When a single Si vacancy at the Si-terminated IrSi(011) surface (MnP type) (ideal bulk truncation, energetically most favorable termination) is calculated with PBEsol + transition-state theory with r²SCAN vibrations (remark: the same calculation in r2SCAN missed its lab check on pure metals' adatoms; the perfect crystal would probably distort at 0 K; a lower path may exist; the crystal distorts easily, so it may depend on the cell; may not be converged with the cell's size), the log10(δD_s / cm³ s⁻¹) at 100 °C along [100], stoichiometric crystal is -60.7, the log10(δD_s / cm³ s⁻¹) at 300 °C along [100], stoichiometric crystal is -42.3 and the log10(δD_s / cm³ s⁻¹) at 400 °C along [100], stoichiometric crystal is -37.2.
When the Ca vacancy on Ca/Si-terminated CrB-type CaSi(001) (ideal cut) is calculated with RPBE + transition-state theory with r²SCAN vibrations (remark: the same calculation in r2SCAN missed its lab check on pure metals' adatoms; its lowest form is Si vacancy plus Si on Ca's site; a lower path may exist; may not be converged with the cell's size; this ideal face wouldn't be stable in equilibrium), the log10 [δ_sD_s (cm³/s)] across [100], 100 °C, stoichiometric compound is -50.1, the log10 [δ_sD_s (cm³/s)] across [100], 300 °C, stoichiometric compound is -35.6 and the log10 [δ_sD_s (cm³/s)] across [100], 400 °C, stoichiometric compound is -31.6.
When the Ni adatom on Si-terminated fluorite NiSi2(111) (ideal bulk truncation, energetically most favorable termination) is calculated with r²SCAN + transition-state theory with r²SCAN vibrations (remark: this method missed its lab check on pure metals' adatoms; which defect holds an off-stoichiometry is unsure; a lower path may exist; this ideal face wouldn't be stable in equilibrium), the log10 of the surface-layer thickness–diffusivity product for mass transport (δD, cm^3 s^-1), 100 °C, at exact stoichiometry is -49.9, the log10 of the surface-layer thickness–diffusivity product for mass transport (δD, cm^3 s^-1), 300 °C, at exact stoichiometry is -35.2 and the log10 of the surface-layer thickness–diffusivity product for mass transport (δD, cm^3 s^-1), 400 °C, at exact stoichiometry is -31.1.
When the Ti vacancy on Si/Ti-terminated C49 TiSi2(001) (ideal cut) is calculated with RPBE + transition-state theory with r²SCAN vibrations (remark: the same calculation in r2SCAN missed its lab check on pure metals' adatoms; a lower path may exist; a lower form of the defect may exist; may not be converged with the cell's size; uses lower magnetic states in which it wasn't relaxed; this ideal face wouldn't be stable in equilibrium), the log10(δD_s / cm³ s⁻¹) at 100 °C along [100], stoichiometric crystal is -44.8, the log10(δD_s / cm³ s⁻¹) at 300 °C along [100], stoichiometric crystal is -31.9 and the log10(δD_s / cm³ s⁻¹) at 400 °C along [100], stoichiometric crystal is -28.3.